Computed values

hybrid DFT (HSE06) gives the Ni_{Hf} defect in baddeleyite-type HfO2 (net spin 2 μB at charge -2 and 1 μB at charge -3) (remark: from an extrapolated curve; such values missed their lab check) an E_rel (q = -3, from the q = -2 geometry) of 1.51 eV.